- C6H10CdCl4N2 (P21/c), holes: r²SCAN+SOC thermopower at 300 K for a doping level of 1e+18 cm⁻³ 546 μV K⁻¹, thermopower at 300 K for a doping level of 1e+19 cm⁻³ 351 μV K⁻¹, thermopower at 300 K for a doping level of 1e+20 cm⁻³ 175 μV K⁻¹, thermopower at 300 K for a doping level of 1e+21 cm⁻³ 76 μV K⁻¹
- orthorhombic Sc₂TeSe₂ (#71), conduction electrons: HSE06+SOC thermopower at 300 K for a doping level of 1e+18 cm⁻³ -514 μV K⁻¹, thermopower at 300 K for a doping level of 1e+19 cm⁻³ -322 μV K⁻¹, thermopower at 300 K for a doping level of 1e+20 cm⁻³ -160 μV K⁻¹, thermopower at 300 K for a doping level of 1e+21 cm⁻³ -44 μV K⁻¹
- KCdSb (P4/nmm), holes: r²SCAN+SOC (remark: The undoped crystal's own electrons and holes change the coefficient by 10 μV/K or more up to 10²⁰ per cm³ at 300 K, up to 10²⁰ at 600 K and up to 10²⁰ at 900 K, and the second set's often at heavier doping and lower temperature too. Those values, of which some even have their sign reversed, hang on the gap, and on giving electrons and holes the same relaxation time. r2SCAN usually makes a gap too narrow. HSE06 gives these bands a gap of 0.14 eV) thermopower at 300 K for a doping level of 1e+18 cm⁻³ -36 μV K⁻¹, thermopower at 300 K for a doping level of 1e+19 cm⁻³ -20 μV K⁻¹, thermopower at 300 K for a doping level of 1e+20 cm⁻³ 64 μV K⁻¹, thermopower at 300 K for a doping level of 1e+21 cm⁻³ 36 μV K⁻¹
- CaAu2F12 (C2), electrons: HSE06+SOC (remark: The electrons are so heavy that they may hop rather than move in bands, which the calculation assumes) thermopower at 300 K for a doping level of 1e+18 cm⁻³ -730 μV K⁻¹, thermopower at 300 K for a doping level of 1e+19 cm⁻³ -532 μV K⁻¹, thermopower at 300 K for a doping level of 1e+20 cm⁻³ -335 μV K⁻¹, thermopower at 300 K for a doping level of 1e+21 cm⁻³ -147 μV K⁻¹
- perovskite SrHfS3 (Pnma), holes: HSE06+SOC thermopower at 300 K for a doping level of 1e+18 cm⁻³ 454 μV K⁻¹, thermopower at 300 K for a doping level of 1e+19 cm⁻³ 265 μV K⁻¹, thermopower at 300 K for a doping level of 1e+20 cm⁻³ 110 μV K⁻¹, thermopower at 300 K for a doping level of 1e+21 cm⁻³ 46 μV K⁻¹
- trigonal Sr₂Zn₂O₂TeS (#156), hole carriers: r²SCAN+SOC (remark: The undoped crystal's own electrons and holes change the coefficient by 10 μV/K or more up to 10¹⁸ per cm³ at 900 K, and the second set's often at heavier doping and lower temperature too. Those values hang on the gap, and on giving electrons and holes the same relaxation time. r2SCAN usually makes a gap too narrow. HSE06 gives these bands a gap of 1.30 eV) thermopower at 300 K for a doping level of 1e+18 cm⁻³ 424 μV K⁻¹, thermopower at 300 K for a doping level of 1e+19 cm⁻³ 226 μV K⁻¹, thermopower at 300 K for a doping level of 1e+20 cm⁻³ 53 μV K⁻¹
- monoclinic SrLa₂WO₇ (#14), conduction electrons: r²SCAN+SOC (remark: The electrons are so heavy that they may hop rather than move in bands, which the calculation assumes) thermopower at 300 K for a doping level of 1e+18 cm⁻³ -711 μV K⁻¹, thermopower at 300 K for a doping level of 1e+19 cm⁻³ -513 μV K⁻¹, thermopower at 300 K for a doping level of 1e+20 cm⁻³ -317 μV K⁻¹, thermopower at 300 K for a doping level of 1e+21 cm⁻³ -138 μV K⁻¹
- monoclinic Al₂(SO₄)(OH)₃Cl·6H₂O (#15), hole carriers: r²SCAN+SOC (remark: The holes are so heavy that they may hop rather than move in bands, which the calculation assumes) thermopower at 300 K for a doping level of 1e+18 cm⁻³ 757 μV K⁻¹, thermopower at 300 K for a doping level of 1e+19 cm⁻³ 559 μV K⁻¹, thermopower at 300 K for a doping level of 1e+20 cm⁻³ 360 μV K⁻¹, thermopower at 300 K for a doping level of 1e+21 cm⁻³ 159 μV K⁻¹
- BaSi7P10 (P1), electrons: r²SCAN+SOC (remark: The undoped crystal's own electrons and holes change the coefficient by 10 μV/K or more up to 10¹⁸ per cm³ at 900 K, and the second set's often at heavier doping and lower temperature too. Those values hang on the gap, and on giving electrons and holes the same relaxation time. r2SCAN usually makes a gap too narrow. HSE06 gives these bands a gap of 1.38 eV) thermopower at 300 K for a doping level of 1e+18 cm⁻³ -420 μV K⁻¹, thermopower at 300 K for a doping level of 1e+19 cm⁻³ -234 μV K⁻¹, thermopower at 300 K for a doping level of 1e+20 cm⁻³ -113 μV K⁻¹, thermopower at 300 K for a doping level of 1e+21 cm⁻³ -38 μV K⁻¹
- TeS2O8 (C2/m), holes: HSE06+SOC thermopower at 300 K for a doping level of 1e+18 cm⁻³ 762 μV K⁻¹, thermopower at 300 K for a doping level of 1e+19 cm⁻³ 564 μV K⁻¹, thermopower at 300 K for a doping level of 1e+20 cm⁻³ 366 μV K⁻¹, thermopower at 300 K for a doping level of 1e+21 cm⁻³ 168 μV K⁻¹
- K3AuSe2 (R-3c), holes: HSE06+SOC thermopower at 300 K for a doping level of 1e+18 cm⁻³ 721 μV K⁻¹, thermopower at 300 K for a doping level of 1e+19 cm⁻³ 523 μV K⁻¹, thermopower at 300 K for a doping level of 1e+20 cm⁻³ 324 μV K⁻¹, thermopower at 300 K for a doping level of 1e+21 cm⁻³ 124 μV K⁻¹
- monoclinic Ag₃SiP₇ (#11), conduction electrons: r²SCAN+SOC (remark: The undoped crystal's own electrons and holes change the coefficient by 10 μV/K or more up to 10¹⁸ per cm³ at 600 K and up to 10¹⁹ at 900 K, and the second set's often at heavier doping and lower temperature too. Those values hang on the gap, and on giving electrons and holes the same relaxation time. r2SCAN usually makes a gap too narrow. HSE06 gives these bands a gap of 0.96 eV) thermopower at 300 K for a doping level of 1e+18 cm⁻³ -460 μV K⁻¹, thermopower at 300 K for a doping level of 1e+19 cm⁻³ -269 μV K⁻¹, thermopower at 300 K for a doping level of 1e+20 cm⁻³ -121 μV K⁻¹, thermopower at 300 K for a doping level of 1e+21 cm⁻³ -32 μV K⁻¹